Computed values

1. Ba2SrCaS4 (space group P2/m, No. 10): r2SCAN-L hole eff. mass (directional harmonic avg.) 0.674 mₑ
2. SrAg2SbAs (space group P4/nmm, No. 129), (100)-oriented surface, film thickness 4.6 Å: DFT (r2SCAN) (remark: doubtful) electronic density of states near the Fermi level (within about 0.2 eV) 0.502 states/eV per atom
3. Mn3Fe3Co (space group R3m, No. 160), (11-20)-oriented surface, film thickness 6.1 Å: DFT (r2SCAN) (remark: not the ground state) calculated energy gap 0.00 eV
4. Fe5Co4 (space group I4/mmm, No. 139): DFT (r2SCAN) ΔHf -0.17 eV per atom
5. Cd7ZnS7Te (space group R3m, No. 160): r2SCAN+D3(BJ) calculated E_gap (HOMO-LUMO) 0.050 eV
6. Au4GeSb3 (space group Pm-3m), Ni substituting for Au (next to 6 Sb), 1 in 16: DFT (r2SCAN) a-axis length 5.611 angstrom, average distance from the dopant site to its 6 nearest neighbors 2.531 angstrom, volume change per atom -1.222 %
7. CoNi2Cu (space group P4/mmm, No. 123), (110)-oriented surface, film thickness 7.0 Å: DFT (PBEsol) work function φ 4.89 eV
8. Nb4Pd8TlInGa2 (space group Fmmm, No. 69): optB88-vdW (remark: doubtful: it includes the strain energy of another functional's geometry) formation energy referenced to the Pmmm phases of Nb2Pd4InGa and Nb2Pd4TlGa 1.639 meV atom⁻¹